transition-state theory on optB88-vdW//r2SCAN+rVV10 run on clean W(110), tetrakis(dimethylamido)hafnium adsorbed on a full inhibitor layer of ethanethiol (bound by EtSH → C2H5S* + ½ H2; 6.1 per nm²), less one molecule per cell,, in-plane cell area 1.48 nm², pressure of the gas 10 Pa (remark: not checked against measurements; with estimated vibrations) finished: log10 of the equilibrium fractional coverage of the molecular (non-dissociated) precursor state at 250 °C, ignoring its reactions = -9.2
RPA on r2SCAN's orbitals run on excess Cu atom in non-crystalline AlN, charge: +1, configurational average over supercells (remark: not checked against measurements; a learned potential made the glass; a lower path may be missing; from 1 of 3 cells) finished: change from r2SCAN in the barrier to migrate 10 Å from the lowest site = -0.11 eV
r2SCAN+rVV10 on rescaled r2SCAN geometries run on Cu in Fm3̄m, point defect Oᵢ, P_H₂O = P_H₂ = 1 bar, solid solution only, compounds not considered (remark: the same calculation in r2SCAN missed its lab check on heats of solution) finished: common logarithm of the equilibrium O-to-host atom ratio in solid solution at 100 °C = -33.8, common logarithm of the equilibrium O-to-host atom ratio in solid solution at 400 °C = -19.6, common logarithm of the equilibrium O-to-host atom ratio in solid solution at 800 °C = -12.9
r2SCAN ΔSCF on r2SCAN+rVV10 geometries run on O-covered Ir(111) (0.25 ML, fcc sites, 2×2), S atom (bonded to 2 O, and to O of the surface) of intact adsorbed SO2, surface concentration Γ = 0.98 nm⁻² (remark: not checked against measurements; a bond of the surface opens) finished: E_B(S 2p3/2) + Φ(adsorbate-free surface) − E_B(S 2p3/2 of S bonded to 2 O in gas-phase SO₂) = -3.42 eV, sulfur 2p3/2 chemical shift (initial-state part, relative to sulfur bonded to 2 O in SO₂ vapour, after adding the work function of the surface without adsorbates) = 0.18 eV, relaxation contribution to the S 2p3/2 chemical shift relative to S bonded to 2 O in the free SO₂ molecule, after addition of the adsorbate-free substrate's work function = -3.60 eV
harmonic transition-state theory on RPBE//rev-vdW-DF2 run on the reaction AlH(CH3)2* → AlH(CH3)* + CH3* on Al-terminated RuAl(100) (remark: the saddle has no imaginary mode on a rigid slab) finished: log10 of the forward rate coefficient in s⁻¹ at 200 °C = 5.3, log10 of the forward rate coefficient in s⁻¹ at 300 °C = 6.5, log10 of the forward rate coefficient in s⁻¹ at 400 °C = 7.4, lg(k_rev/s⁻¹) at 300 °C, site-normalised, unit coverages = 8.2, common logarithm of the reaction probability per molecule striking the surface from the gas at 300 °C = -1.5
HSE06 ΔSCF on r2SCAN+rVV10 geometries run on hydroxylated monoclinic HfO2(-111), with 2.3 terminal OH and 2.3 bridging OH per nm², surface O atom (bonded to Mo of the adsorbate; accepting an H bond from O; 0.7 Å above the adsorbate-free surface's top heavy atom) beside the adsorbed product of the step O-H* + MoOCl4 → O-MoOCl3* + HCl, coverage 0.76 per nm² (remark: its lab check passed, but had no case like this; the product may have lower forms) finished: oxygen 1s ionisation energy referred to the adsorbate-free surface's vacuum level after calibration against a single measured line = 536.08 eV, ΔBE(O 1s) vs. the substrate peak = 0.88 eV
r2SCAN+rVV10 run on N2O adsorbed on bare cubic TaN(100), distorted, coverage 0.65 per nm², intact (remark: this method missed its lab check; the thin slab distorts; the surface is metastable, as it has a lower form; at best metastable, as a reacted form is lower in r2SCAN+rVV10) finished: adsorption energy, negative when adsorption is favourable = -1.99 eV
HISS run on missing Si atom close to the HfO₂/Si(001) heterointerface, 8.5 Å into the Si from interface 1, the upper (001) face of Si against HfO2, at a site bonded to 4 Si, Fermi level at the VBM of Si, against Si (remark: one site in one model; the defect moves or rebonds away from this site; not converged with the cell's size; not checked against measurements) finished: E_form(q = -1) = 5.61 eV
scalar-relativistic LDA run on isolated neutral Ne–Ir diatomic system, head-on approach along the lowest potential curve found, at the stated c.m. energy (remark: not checked against measurements) finished: classical turning point at 300 eV = 0.730 Å, classical turning point at 1000 eV = 0.520 Å, classical turning point at 3000 eV = 0.356 Å
HSE06 run on O vacancy close to the o-Hf₀.₅Zr₀.₅O₂(100)/a-SiO₂ heterointerface, 0.6 Å into the amorphous SiO2 from interface 1, total charge +1, reaction: H in the O vacancy → the vacancy + H on a nearby anion (remark: one path at one site in one model; not checked against measurements) finished: forward energy barrier = 2.30 eV, activation energy of the reverse reaction = 0.41 eV, energy of reaction (final minus initial state) = 1.89 eV
harmonic transition-state theory on RPBE//rev-vdW-DF2 run on surface reaction Si₂H₆(ads) + Cl(ads) → SiH₃SiH₂(ads) + HCl(ads) on Si-terminated TiSi(210) (lattice parameters b < c < a) (remark: the barrier may be too low, as DFT didn't follow the whole path; the barrier may be far too high, as the path may not begin at the reactant's lowest pose) finished: lg(k_rev/s⁻¹) at 300 °C, site-normalised, unit coverages = 3.9
ωB97M(2) with measured sublimation enthalpies and rev-vdW-DF2's formation energy of the solid run on reaction 3 AlH3(N(CH3)3)(g) + 1/2 [Cu(Me-amd)]2(g) → CuAl2(s) + AlH2(Me-amd)(g) + 3 N(CH3)3(g) + 7/2 H2(g), Me-amd: N,N'-dimethylacetamidinate (remark: the same calculation in ωB97M-V missed its lab check) finished: ΔH_rxn(298 K) = -0.88 eV